DFT results

Sc3HfAg4 (P4/mmm) was studied in r2SCAN, where its calculated density equals 7.802 g/cm^3, its mean NN distance equals 2.947 angstrom, its unit-cell parameter a equals 3.388 angstrom, its c-axis length equals 13.81 angstrom and its mean Ag-site bond distance (CN = 8) equals 2.953 angstrom.
Ir12FeCo2 (I4/m, No. 87) was studied in r2SCAN, where its calculated density equals 19.90 g/cm^3, its mean NN distance equals 2.664 angstrom, its unit-cell parameter a equals 6.011 angstrom, its c-axis length equals 11.46 angstrom and its mean Fe-site bond distance (CN = 12) equals 2.691 angstrom.
Within PBEsol, Ti2FeCo2 (Immm, No. 71) is found to have a calculated density of 7.025 g/cm^3, a mean NN distance of 2.316 angstrom, a unit-cell parameter a of 3.873 angstrom, a lattice constant b of 4.683 angstrom, a c-axis length of 7.023 angstrom and a mean Ti-site bond distance (CN = 15) of 2.793 angstrom.
BiSbS4 (P-1) was studied in r²SCAN+D3(BJ), where its calculated density equals 5.316 g/cm^3 and its mean NN distance equals 2.378 angstrom.
Within r2SCAN, Ba2RuAu (R3m) is found to have a calculated density of 6.090 g/cm^3, a mean NN distance of 2.979 angstrom, a unit-cell parameter a of 4.530 angstrom, a c-axis length of 26.36 angstrom and a mean Ru-site bond distance (CN = 3) of 2.615 angstrom.
Within r2SCAN, Y2Ni5Si2 (P4/mmm, No. 123) is found to have a calculated density of 6.697 g/cm^3, a mean NN distance of 2.433 angstrom, a unit-cell parameter a of 3.989 angstrom, a c-axis length of 8.218 angstrom and a mean first-shell distance at the Ni site of 2.544 angstrom.
Within r²SCAN+D3(BJ), Ta2WS2Se4 (P3m1, No. 156) is found to have a calculated density of 8.031 g/cm^3, a mean NN distance of 2.531 angstrom, a unit-cell parameter a of 3.353 angstrom, a c-axis length of 19.66 angstrom and a mean W-site bond distance (CN = 6) of 2.451 angstrom.
Within r2SCAN, Ba6NiMn (P-31c, No. 163) (remark: not the ground state) is found to have a calculated density of 3.794 g/cm^3, a mean NN distance of 3.139 angstrom, a unit-cell parameter a of 7.971 angstrom, a c-axis length of 14.91 angstrom and a mean Mn-site bond distance (CN = 6) of 3.411 angstrom.
Hf3RhNi2Al3 (P-62m) was studied in r2SCAN, where its calculated density equals 9.660 g/cm^3, its mean NN distance equals 2.592 angstrom, its unit-cell parameter a equals 6.801 angstrom, its c-axis length equals 3.590 angstrom and its mean Ni-site bond distance (CN = 9) equals 2.671 angstrom.
LiBiOSe (P4/nmm, No. 129) was studied in HSE06, where its calculated density equals 7.347 g/cm^3, its mean NN distance equals 2.427 angstrom, its unit-cell parameter a equals 3.955 angstrom, its c-axis length equals 8.984 angstrom and its mean Li-site bond distance (CN = 8) equals 2.662 angstrom.
TiCuSi (P6_3/mmc, No. 194) was studied in r2SCAN, where its calculated density equals 5.697 g/cm^3, its mean NN distance equals 2.453 angstrom, its unit-cell parameter a equals 4.002 angstrom, its c-axis length equals 5.861 angstrom and its mean Ti-site bond distance (CN = 12) equals 2.736 angstrom.
Within HSE06, PbBi2HfO6 (R3) is found to have a calculated density of 9.423 g/cm^3, a mean NN distance of 2.163 angstrom and a unit-cell parameter a of 6.026 angstrom.
PbSnCdSe3 (P2_1/m, No. 11) was studied in HSE06, where its calculated density equals 6.095 g/cm^3, its mean NN distance equals 2.720 angstrom, its unit-cell parameter a equals 8.908 angstrom, its lattice constant b equals 4.237 angstrom, its c-axis length equals 9.772 angstrom and its β (conventional cell) equals 93.90 degrees.
C8H9IN2O3 (P-1, No. 2) was studied in HSE06+D3, where its calculated density equals 1.977 g/cm^3, its mean NN distance equals 1.161 angstrom, its unit-cell parameter a equals 7.868 angstrom, its lattice constant b equals 8.751 angstrom, its c-axis length equals 9.271 angstrom and its mean first-shell distance at the I site equals 2.061 angstrom.
Within r2SCAN, Fe3CoN4 (P-43m, No. 215) (+1.5% biaxial strain parallel to (001)) is found to have a calculated density of 6.227 g/cm^3, a mean NN distance of 1.824 angstrom, a minimum distance from Fe to its nearest neighbors of 1.818 angstrom, a longest Fe bond length in the first coordination shell of 1.821 angstrom and a lattice strain Δd/d0 of the (001) planes of -1.922 %.
Hg2TeS (P4/mmm, No. 123) was studied in r2SCAN, where its calculated density equals 9.326 g/cm^3, its mean NN distance equals 2.910 angstrom, its unit-cell parameter a equals 4.142 angstrom, its c-axis length equals 5.821 angstrom and its mean Hg-site bond distance (CN = 6) equals 2.923 angstrom.